Calculated properties

crystal; space group; case; theory; remark; result
Pt2AuSn6; P-31m; (10-10) surface, 11.5 Å film; DFT (LDA); -; DOS near EF (about ±0.2 eV) 0.508 states/eV per atom
(001) TiNbSb surface; P4/nmm; 17.6 Å thick film; DFT-PBEsol; -; DOS near EF (about ±0.2 eV) 0.862 states/eV per atom
(100) Pt2GeSn surface; Pmmn; 11.9 Å thick film; BLYP; doubtful; DOS near EF (about ±0.2 eV) 0.378 states/eV per atom
TaCo4Al5; P4/mmm; -; DFT-PBEsol; -; DOS near EF (about ±0.2 eV) 0.488 states/eV per atom
Zr2TaMoC4; R3m; -; DFT-HSE06; -; DOS near EF (about ±0.2 eV) 0.247 states/eV per atom
(100) ZrRh2 surface; Pnma; 11.1 Å thick film; DFT-HSE06; -; DOS near EF (about ±0.2 eV) 0.539 states/eV per atom
Sr2Cu3Al6; -; film, in (10-10) orientation,, roughly 13 angstroms thick, using the ordered phase's crystallographic axes; DFT-r2SCAN; -; DOS near EF (about ±0.2 eV) 0.336 states/eV per atom
(11-20) Pt3Ni surface; R-3m; 6.8 Å thick film; DFT-r2SCAN; doubtful; DOS near EF (about ±0.2 eV) 0.941 states/eV per atom
(100) WSi2C3 surface; I-4m2; 6.2 Å thick film; DFT (LDA); -; DOS near EF (about ±0.2 eV) 0.467 states/eV per atom
(001) IrAl2 surface; Cmcm; 12.4 Å thick film; DFT-PBEsol; -; DOS near EF (about ±0.2 eV) 0.331 states/eV per atom
(100) Ir2CuO6 surface; P42/mnm; 8.9 Å thick film; DFT-r2SCAN; -; DOS near EF (about ±0.2 eV) 0.604 states/eV per atom
Rh3Sn; I4/mmm; -; DFT-r2SCAN; -; "DOS near EF (about ±0.2 eV) 1.283 states/eV per atom; mean Fermi velocity ⟨vF⟩ 2.128 10⁵ m/s"
Sc2PtPd; -; film, in (110) orientation,, thickness ≈ 9 Å, Li substituted for the outermost Pd; DFT-HSE06; -; DOS near EF (about ±0.2 eV) 0.662 states/eV per atom
Pd6Zn2B; Fm-3m; (111) surface, 9.1 Å film; DFT-PBEsol; doubtful; DOS near EF (about ±0.2 eV) 0.269 states/eV per atom
Co2AgCu2Al5; Cm; (010) surface, 6.0 Å film; DFT-PBEsol; -; DOS near EF (about ±0.2 eV) 0.563 states/eV per atom
LaCoNiP2; I-4m2; (100) surface, 5.7 Å film; DFT-PBEsol; -; DOS near EF (about ±0.2 eV) 0.647 states/eV per atom